DFT results

1. tetragonal Sn5TeSe4 (I4, #79): r2SCAN+rVV10 E_above_hull 44 meV per atom, cohesive energy 3.46 eV/atom, D_calc 6.10 g cm⁻³, E_form (SOC) -0.385 eV/atom
2. monoclinic V2Mn4Ga3C3 (C2/c, #15): r²SCAN closest V–C contact distance 1.97 Å, closest Mn–C contact distance 2.03 Å, closest Mn–Ga contact distance 2.63 Å
3. tetragonal Mn2Hg5 (P4/mbm, #127): r²SCAN reflectivity at 450 nm 68 %, reflectivity at 550 nm 69 %, reflectivity at 633 nm 68 %, reflectivity at 650 nm 67 %
4. tetragonal Rh4CuIn3 (P4/mmm, #123): r²SCAN imaginary part of the dielectric constant due to interband transitions at 3 eV 11, imaginary part of the dielectric constant due to interband transitions at 5 eV 6.1